Simulation summary

CdHe2HfF6 (space group No. 225), cell parameters taken from CdHe2TiF6 by DFT-LDA → min. optical phonon freq. at Γ (imag. as negative) -126.8 1/cm
MgCdGe2As4 (space group No. 82) by hybrid DFT (HSE06) → min. optical phonon freq. at Γ (imag. as negative) 60.21 1/cm
Ti2TaMo3 (space group No. 65), uniaxially strained by +1% along [100] by hybrid DFT (HSE06) → min. optical phonon freq. at Γ (imag. as negative) 114.7 1/cm
Al5N2P3 (space group No. 160), uniaxial strain ∥ [11-20]: -2.4%, transverse dimensions constant by DFT (PBEsol) → min. optical phonon freq. at Γ (imag. as negative) 65.20 1/cm